The O(i)[0] defect in niobium sulfide Nb5S2 (I4/mmm) (Nb-rich environment, 35 atoms per supercell) was studied in BEEF-vdW (remark: doubtful: it includes the strain energy of another functional's geometry), where its defect formation enthalpy ΔH_f equals -2.65 eV.
Within DFT-PBEsol, a neutral Ga interstitial in In3Ga2AlAs6 (Pm) (24-atom cell, from the pure elements) (remark: doubtful) is found to have a defect formation enthalpy ΔH_f of 1.91 eV.
The V(Al)[0] defect (site 2 of 2) in PdAl3 intermetallic (Pnma) (Pd-rich environment, 32 atoms per supercell) was studied in optB88-vdW (remark: doubtful: it includes the strain energy of another functional's geometry), where its defect formation enthalpy ΔH_f equals 0.40 eV.
The V(Hf)[0] defect in hafnium iridium germanide HfIrGe (Pnma) (24-atom cell, μ_i = μ_i(pure element)) was studied in DFT-PBEsol, where its defect formation enthalpy ΔH_f equals 3.09 eV.
Within DFT (LDA), the Sn(In)[0] defect (site 6 of 6) in Ag2In6Sn intermetallic (Cm) (27-atom cell, μ_i = μ_i(pure element)) (remark: doubtful: it includes the strain energy of another functional's geometry) is found to have a defect formation enthalpy ΔH_f of 0.14 eV.
Within DFT-PBEsol, the Mg(Ti)[0] defect in strontium magnesium titanium oxide SrMg2Ti2O7 (Imm2) (24-atom cell, μ_i = μ_i(pure element)) is found to have a defect formation enthalpy ΔH_f of 6.13 eV.
The V(Cl)[0] defect (2-fold site) in cesium silver chloride Cs2AgCl7 (C2/m) (30-atom cell, μ_i = μ_i(pure element)) was studied in DFT-PBEsol, where its defect formation enthalpy ΔH_f equals 0.89 eV.
The V(Sn)[0] defect in strontium lead tin oxide SrPbSn2O6 (Imm2) (30-atom cell, μ_i = μ_i(pure element)) was studied in hybrid DFT (HSE06), where its defect formation enthalpy ΔH_f equals 7.05 eV.
Within DFT-PBEsol, the V(N)[0] defect (next to 3 Hf and 3 Zr) in hafnium zirconium tantalum nitride HfZr2TaN4 (P3m1) (32-atom cell, μ_i = μ_i(pure element)) is found to have a defect formation enthalpy ΔH_f of 3.57 eV.
The V(Sc)[0] defect (site 1 of 2) in scandium indium nitride Sc4In3N7 (Immm) (28-atom cell, μ_i = μ_i(pure element)) was studied in DFT-PBEsol, where its defect formation enthalpy ΔH_f equals 9.40 eV.
A neutral Ti-on-Al antisite in TiAlN2 (I-42d) (32-atom cell, from the pure elements) was studied in DFT (r2SCAN), where its defect formation enthalpy ΔH_f equals -1.08 eV.
A neutral Mg vacancy (next to 5 Au and 8 Mg) in Mg3ZrAu2 (Pmc21) (24-atom cell, from the pure elements) was studied in hybrid DFT (HSE06) (remark: doubtful: it includes the strain energy of another functional's geometry), where its defect formation enthalpy ΔH_f equals 0.79 eV.
Within PET-OMAD-S (machine-learned potential), a neutral Pt vacancy (site 2 of 5) in Y2Pt8P (Cm) (33-atom cell, from the pure elements) is found to have a defect formation enthalpy ΔH_f of 1.63 eV.
Within DFT (r2SCAN), the N(i)[0] defect in W3CrCN3 (P3m1) (32-atom cell, μ_i = μ_i(pure element)) (remark: doubtful) is found to have a defect formation enthalpy ΔH_f of 3.21 eV.
Within PET-OMat-S (machine-learned potential), the H(i)[0] defect in yttrium copper sulfide YCuS2 (P2_1/c) (32-atom cell, μ_i = μ_i(pure element)) is found to have a defect formation enthalpy ΔH_f of 1.15 eV.
Within SevenNet-0 (machine-learned potential), a neutral Ru-on-Ga antisite in RuCoGa2 (Fm-3m) (32-atom cell, from the pure elements) is found to have a defect formation enthalpy ΔH_f of 0.98 eV.
The Ti(Ta)[0] defect (8-fold site) in TiTa intermetallic (P4/mmm) (Ti-rich environment, 32 atoms per supercell) was studied in MACE-MPA-0 (machine-learned potential), where its defect formation enthalpy ΔH_f equals 0.22 eV.
The V(Nb)[0] defect (14-fold site) in Nb3Ru4Ga intermetallic (R-3m) (32-atom cell, μ_i = μ_i(pure element)) was studied in DFT (r2SCAN), where its defect formation enthalpy ΔH_f equals 1.11 eV.
Within DFT-PBEsol, the Al(i)[0] defect in Y3Ir2NiAl3 intermetallic (P31m) (27-atom cell, μ_i = μ_i(pure element)) is found to have a defect formation enthalpy ΔH_f of 2.26 eV.
Within MACE-MPA-0 (machine-learned potential), the V(S)[0] defect (next to 2 Ta and 1 W) in tantalum tungsten sulfide TaWS4 (Pmmn) (24-atom cell, μ_i = μ_i(pure element)) (remark: doubtful: it includes the strain energy of another functional's geometry) is found to have a defect formation enthalpy ΔH_f of 2.81 eV.
Within DFT (r2SCAN), the V(S)[0] defect (5-fold site) in barium calcium zinc sulfide BaCaZnS3 (Cmcm) (36-atom cell, μ_i = μ_i(pure element)) is found to have a defect formation enthalpy ΔH_f of 3.62 eV.
Within DFT (r2SCAN), the V(Pd)[0] defect in cobalt palladium oxide CoPdO3 (R-3) (40-atom cell, μ_i = μ_i(pure element)) is found to have a defect formation enthalpy ΔH_f of -0.04 eV.
The Se(Co)[0] defect (4-fold site) in cobalt selenide Co5Se8 (I-4m2) (Se-rich environment, 26 atoms per supercell) was studied in DFT (r2SCAN), where its defect formation enthalpy ΔH_f equals 1.18 eV.
The V(O)[0] defect (next to 3 Al) in indium aluminum oxide In3AlO6 (P-6m2) (30-atom cell, μ_i = μ_i(pure element)) was studied in DFT-PBEsol, where its defect formation enthalpy ΔH_f equals 5.36 eV.